gas-phase dissociative ionization e⁻ + GeH(NMe2)2 → GeH(NMe2)⁺ + NMe2 + 2 e⁻ by ωB97M-V//ωB97X-D3(BJ) (remark: not checked against measurements) → reaction threshold energy from thermochemistry at 0 K 9.53 eV
the gas-phase dissociative ionization e⁻ + CH3OO → OCH3⁺ (rearranged) + O + 2 e⁻, parent molecule: methylperoxyl radical by B2GP-PLYP-D3(BJ)//ωB97X-D3(BJ) (remark: not checked against measurements) → reaction threshold energy from thermochemistry at 0 K 9.62 eV
gas-phase dissociative ionization e⁻ + SiEt(NMe2) → Si(NMe2) + C2H5⁺ + 2 e⁻ by ωB97M-V//ωB97X-D3(BJ) (remark: not checked against measurements) → reaction threshold energy from thermochemistry at 0 K 10.93 eV
gas-phase dissociative ionization e⁻ + TiMeF2 → TiMeF⁺ + F + 2 e⁻ by PBE0-D3(BJ)//ωB97X-D3(BJ) (remark: not checked against measurements) → reaction threshold energy from thermochemistry at 0 K 13.52 eV
the gas-phase dissociative ionization e⁻ + HfCpF → HfCp + F⁺ + 2 e⁻ by r²SCAN-D4//ωB97X-D3(BJ) (remark: not checked against measurements) → reaction threshold energy from thermochemistry at 0 K 24.55 eV
the gas-phase dissociative ionization e⁻ + In(NHMe)3 → In(NHMe)2 + NHMe⁺ (rearranged) + 2 e⁻ by ωB97M-V//ωB97X-D3(BJ) (remark: not checked against measurements) → reaction threshold energy from thermochemistry at 0 K 8.64 eV
the gas-phase dissociative electron attachment e⁻ + GaMe3(OMe2) → GaMe3⁻ + Me2O by r²SCAN-D4//ωB97X-D3(BJ) (remark: not checked against measurements) → reaction threshold energy from thermochemistry at 0 K 0.58 eV
electron-impact ion-pair formation from gas-phase PtOCl2 giving PtCl2⁺ and O⁻ by PBE0-D3(BJ)//ωB97X-D3(BJ) (remark: not checked against measurements; a ground state's spin is unsure) → reaction threshold energy from thermochemistry at 0 K 11.55 eV
gas-phase dissociative electron attachment e⁻ + MoCp(NH2)2 → Mo(NH2)2⁻ + Cp by r²SCAN-D4//ωB97X-D3(BJ) (remark: not checked against measurements; a ground state's spin is unsure) → reaction threshold energy from thermochemistry at 0 K 2.99 eV
gas-phase dissociative electron attachment e⁻ + InMe(NEtMe) → InMe⁻ + NEtMe by CCSD(T)//ωB97X-D3(BJ) (remark: not checked against measurements) → reaction threshold energy from thermochemistry at 0 K 0.94 eV
the gas-phase dissociative electron attachment e⁻ + Rh(cod) → Rh⁻ + cod, cod: 1,5-cyclooctadiene by B2GP-PLYP-D3(BJ)//ωB97X-D3(BJ) (remark: not checked against measurements; an atom's spin-orbit lowering may be too small) → reaction threshold energy from thermochemistry at 0 K 2.15 eV
the gas-phase dissociative electron attachment e⁻ + SiEt3Cl → SiEt3⁻ + Cl by r²SCAN-D4//ωB97X-D3(BJ) (remark: not checked against measurements) → reaction threshold energy from thermochemistry at 0 K 4.13 eV
the gas-phase ion-pair formation e⁻ + SnMe3(iPr) → SnMe2(iPr)⁺ + CH3⁻ + e⁻ by B2GP-PLYP-D3(BJ)//ωB97X-D3(BJ) (remark: not checked against measurements) → reaction threshold energy from thermochemistry at 0 K 9.14 eV
gas-phase reaction e + PbBr2 → PbBr + Br⁺ + 2e by CCSD(T)//ωB97X-D3(BJ) (remark: not checked against measurements) → reaction threshold energy from thermochemistry at 0 K 14.53 eV
gas-phase dissociative electron attachment e⁻ + SiMe2I → SiMe2⁻ + I by ωB97M-V//ωB97X-D3(BJ) (remark: not checked against measurements) → reaction threshold energy from thermochemistry at 0 K 1.84 eV
gas-phase ion-pair formation e⁻ + Ga(NEt2)3 → Ga(NEt2)2⁻ + NEt2⁺ (rearranged) + e⁻ by B2GP-PLYP-D3(BJ)//ωB97X-D3(BJ) (remark: not checked against measurements) → reaction threshold energy from thermochemistry at 0 K 6.76 eV
gas-phase ion-pair formation e⁻ + Nb(NtBu)Br → NbBr⁻ + NtBu⁺ (rearranged) + e⁻ by r²SCAN-D4//ωB97X-D3(BJ) (remark: not checked against measurements; a ground state's spin is unsure) → reaction threshold energy from thermochemistry at 0 K 9.95 eV
gas-phase dissociative electron attachment e⁻ + AsH2(SiMe3) → AsH(SiMe3) + H⁻ by CCSD(T)//ωB97X-D3(BJ) (remark: not checked against measurements) → reaction threshold energy from thermochemistry at 0 K 2.39 eV
gas-phase DEA reaction SiF2(NCO) + e⁻ → SiF(NCO) + F⁻ by CCSD(T)//ωB97X-D3(BJ) (remark: not checked against measurements) → reaction threshold energy from thermochemistry at 0 K 1.31 eV
dissociative attachment of a free electron to PbI3 (gas phase, products PbI2⁻ and I) by r²SCAN-D4//ωB97X-D3(BJ) (remark: not checked against measurements) → reaction threshold energy from thermochemistry at 0 K -1.23 eV
the gas-phase dissociative ionization e⁻ + SnH2F2 → SnHF2 + H⁺ + 2 e⁻ by r²SCAN-D4//ωB97X-D3(BJ) (remark: not checked against measurements) → reaction threshold energy from thermochemistry at 0 K 16.54 eV
gas-phase DEA reaction HOBr + e⁻ → BrO + H⁻ by B2GP-PLYP-D3(BJ)//ωB97X-D3(BJ) (remark: not checked against measurements) → reaction threshold energy from thermochemistry at 0 K 3.58 eV
the gas-phase dissociative ionization e⁻ + BMe2(NSi2H6) → BMe(NSi2H6)⁺ + CH3 + 2 e⁻ by ωB97M-V//ωB97X-D3(BJ) (remark: not checked against measurements) → reaction threshold energy from thermochemistry at 0 K 9.73 eV
gas-phase dissociative electron attachment e⁻ + HfCp2F2 → HfCp2F + F⁻ by r²SCAN-D4//ωB97X-D3(BJ) (remark: not checked against measurements) → reaction threshold energy from thermochemistry at 0 K 2.96 eV